DFT results

Q: What does DFT-LDA give for InBAl₂SbP₃ (Pmm2, #25) (remark: doubtful: it includes the strain energy of another functional's geometry)?
A: The mixing enthalpy with respect to Pmm2 InBAl₂Sb₄ and Pmm2 InBAl₂P₄ is -10.03 meV atom⁻¹.

Q: What does TPSS give for InBAl₂Sb₂P₂ (Pmm2, #25) (remark: doubtful: it includes the strain energy of another functional's geometry)?
A: The mixing enthalpy with respect to Pmm2 InBAl₂Sb₄ and Pmm2 InBAl₂P₄ is 114.7 meV atom⁻¹.